amorphous Al₂O₃ with 7.2 F/nm², reaction Al(CH3)2* + F* + Al(CH3)3(g) → Al(CH3)3* + AlF(CH3)2(g) at a top Al atom (originally bonded to 2 O and 2 F), 1.11 nm² cell; rev-vdW-DF2//r2SCAN+rVV10 (remark: not checked against measurements; a state may be metastable; one patch of a glass that a learned potential made; the surface is metastable, as it has a lower form); energy change on ligand uptake: 1.13 eV
chlorinated monoclinic HfO2(-111), with 9.2 Cl per nm², reaction Hf* + NH3(g) → Hf(NH3)* at a top Hf atom (originally bonded to 4 O and 3 Cl), 1.31 nm² cell; ωB97M-V//r2SCAN+rVV10 (remark: not checked against measurements; includes the strain of a crowded layer; may include a rearrangement of the surface); energy change on ligand uptake: -1.40 eV